Simulation summary

- Sc2SeTe2, isolated sheet, bilayer, one layer rotated by 180°, Te directly above Se: PBE+D3(BJ) calculated E_gap 0.4 eV
- Hf5Nb2Ti5 in Pc, 2/2 SL: DFT-PBE calculated E_gap 0.0 eV
- 3R-tungsten disulphide in R3m: PBE+D3(BJ) calculated E_gap 0.9 eV; vs lab value: optical gap 2.07 eV (3R)
- zinc-blende GaP in F-43m: LAK calculated E_gap 2.3 eV; vs lab value: band gap 2.2 eV (zincblende, 300 K)
- GePtSiTi in P21, 2/2 SL: optB88-vdW calculated E_gap 0.0 eV
- MgO6Sn2Zn in Pm, 1/1 SL: mBJ calculated E_gap 1.7 eV
- GaInS2, isolated sheet, bilayer, 180° twist, S above a hollow site: r2SCAN+D3(BJ) calculated E_gap 1.8 eV
- Bi2SSe2, isolated sheet: PBE+D4 calculated E_gap 1.0 eV
- HfMoN2 in P-6m2: DFT (LDA) calculated E_gap 0.0 eV
- Ge2SSe3Sn2 in Pm, 2/2 SL: HSE06@PBE calculated E_gap 0.9 eV
- α-stannous oxide in P4/nmm: PBE+D3(BJ) calculated E_gap 0.0 eV; vs lab value: band gap 0.7 eV (indirect, optical absorption)
- c-silicon: GW (G0W0 from PBE) calculated E_gap 1.1 eV; vs lab value: band gap 1.11 eV (indirect)